Simulation summary

Q: What does DFT (PBEsol) give for a neutral lithium monovacancy (VLi) in double perovskite LiLa2SbO6 (40-site supercell)?
A: The net spin moment of the cell is 0.996 μB and the largest spin moment on one atom is 0.073 μB.

Task: estimate the r2SCAN meta-GGA result for Ca2MgRh3(10-10) (space group P63/mmc) (film 14.2 angstroms in thickness).
Answer: work function 2.94 eV

Q: What does r2SCAN+SOC give for a neutral molybdenum monovacancy (VMo) in Ta3Mo (space group P-1) (32-site supercell)?
A: The density of states within about 0.4 eV of the Fermi level is 1.041 states/eV per atom.

Task: estimate the HSE06 hybrid DFT result for a substitutional indium impurity at the aluminum site (InAl) in Y2Cu4AlGe3 (space group P-4m2) (1/4 substitution).
Answer: substitution energy 0.58 eV

Q: What does DFT (PBEsol) give for a substitutional oxygen impurity at the nitrogen site (ON) (next to 2 Ga and 2 In) in InGa3N4 (space group Pmm2) (1/16 substitution) (remark: doubtful)?
A: The substitution energy is -1.68 eV.

Task: estimate the BLYP result for a neutral hafnium monovacancy (VHf) (next to 3 C and 3 N) in Hf3ZrC2N2 (space group C2/m) (32-site supercell).
Answer: density of states within about 0.4 eV of the Fermi level 0.185 states/eV per atom

Task: estimate the DFT-LDA result for MnCoPt2Ni2(001) (space group P2/m) (film 12.7 angstroms in thickness).
Answer: density of states within about 0.2 eV of the Fermi level 1.302 states/eV per atom, spin polarisation near the Fermi level -4.25 % and largest spin moment on one atom 3.218 μB

Task: estimate the HSE06 hybrid DFT result for LiBaBO3 (space group P21/c).
Answer: calculated widest gap near the Fermi level 6.120 eV and calculated gap between filled and empty levels 6.120 eV

Task: estimate the PET-OMAD-S (machine-learned potential) result for the (0001) surface of hcp Ca (space group P63/mmc) (16.0 Å film).
Answer: surface energy 0.40 J/m²

Q: What does r2SCAN meta-GGA give for MnZn (space group P4/mmm)?
A: The lattice constant a is 2.779 Å, the lattice constant c is 3.691 Å, the density is 7.006 g/cm³, the mean distance to the nearest neighbour is 2.696 Å and the mean distance from Zn to its 12 nearest neighbours is 2.724 Å.

Q: What does HSE06 hybrid DFT give for a neutral sulfur monovacancy (VS) (3-fold site) in AuSbOS (space group P21) (32-site supercell)?
A: The calculated widest gap near the Fermi level is 2.124 eV and the calculated gap between filled and empty levels is 2.124 eV.

Task: estimate the DFT (PBEsol) result for Ni substituting for Co (site 1 of 5) in Fe3Co5 (space group P4mm) (1 in 20).
Answer: density of states within about 0.4 eV of the Fermi level 0.970 states/eV per atom, spin polarisation near the Fermi level -59.30 %, net spin moment of the cell 64.54 μB and largest spin moment on one atom 2.709 μB

Task: estimate the r2SCAN+rVV10 result for Hf2Zr4PtAu3Ni2Al6 (space group Cm).
Answer: density of states within about 0.4 eV of the Fermi level 0.450 states/eV per atom and energy of mixing from HfZr2Pt2NiAl3 and HfZr2Au2NiAl3 in the Amm2 structure 1.134 meV/atom

Task: estimate the HSE06 hybrid DFT result for Hf4PtPd (space group P4/mmm).
Answer: density of states within about 0.4 eV of the Fermi level 0.484 states/eV per atom

Q: What does r2SCAN meta-GGA give for ZrTiC2(11-20) (space group R-3m) (film 9.5 angstroms in thickness)?
A: The work function is 3.37 eV.

Q: What does MS-PBEl give for a substitutional gallium impurity at the aluminum site (GaAl) (site 2 of 3) in Ru6Al5P (space group C2/m) (1/10 substitution) (remark: doubtful: it includes the strain energy of another functional's geometry)?
A: The substitution energy is 0.83 eV.

Q: What does rMS-RPBEl give for a substitutional iron impurity at the molybdenum site (FeMo) in scheelite-type BaMoO4 (1/4 substitution)?
A: The net spin moment of the cell is 1.999 μB and the largest spin moment on one atom is 1.205 μB.

Task: estimate the MACE-MPA-0 (machine-learned potential) result for LaNiN (space group P42/mmc).
Answer: formation energy -0.89 eV per atom

Q: What does r2SCAN+SOC give for Ta2CN(11-20) (space group P-6m2) (film 7.4 angstroms in thickness)?
A: The density of states within about 0.2 eV of the Fermi level is 0.528 states/eV per atom.

Q: What does r2SCAN meta-GGA give for Cs2AgPbBr6 (space group I4/m)?
A: The bulk modulus is 26 GPa.

Task: estimate the r2SCAN-L result for AgCu2Al (space group Pmmn) (remark: doubtful: it includes the strain energy of another functional's geometry).
Answer: formation energy -0.06 eV per atom

Q: What does HSE06 hybrid DFT give for a substitutional molybdenum impurity at the cadmium site (MoCd) in stannite-type Cu2CdSnTe4 (1/4 substitution) (remark: doubtful)?
A: The net spin moment of the cell is 2 μB.

Q: What does DFT (PBEsol) give for LaCoAl (space group P21/c)?
A: The calculated band gap is 0.00 eV.

Q: What does r2SCAN meta-GGA give for the (110) surface of NbW3Mo2 (space group P4/mmm) (8.9 Å film)?
A: The density of states within about 0.2 eV of the Fermi level is 0.633 states/eV per atom.